1. trigonal In₃P₂As (P3m1, #156), (0001) plane strained biaxially by -1.5%: GFN1-xTB (tight binding) strain energy Es 4.093 meV atom⁻¹, mean in-plane stress σ∥ (positive = tensile) -1.637 GPa